Wulff-shaped particle of cubic P-43m ZrO2, bare, from bulk and surface energies alone; one-shot HSE06 on r2SCAN+rVV10 orbitals and geometries (remark: the same calculation in r2SCAN+rVV10 missed its lab check; rests on films that keep their phase only while their symmetry is held; rough under about 2 nm); equivalent sphere diameter below which it is more stable than the monoclinic (P21/c) phase (at that phase's density): 0.73 nm